Simulation summary

According to HSEsol, Cd5S2Se2Te (space group P1) has a mean electron mass of 0.30 m_e.
According to TASK, SnSr3S4 (space group No. 221) has a mean electron mass of 0.14 m_e.